DFT results

Task: estimate the DD-r2SCANH result for Cu2InBS4 (space group I-4).
Answer: calculated smallest direct gap 2.568 eV

Q: What does HSE06 hybrid DFT give for full-Heusler NbFe2Al (-2% biaxial strain in the (110) plane)?
A: The calculated smallest direct gap is 0.920 eV, the energy relative to the unstrained cell is 17.91 meV/atom and the mean in-plane stress, positive in tension is -11.55 GPa.